1. CdCrO4 in I41/amd: DFT (PBEsol) (remark: doubtful: the cell is unstable against strain in DFT) elastic constant C11 177.0 GPa, elastic constant C12 55.49 GPa, elastic constant C13 83.10 GPa, elastic constant C33 156.7 GPa, elastic constant C44 -100.5 GPa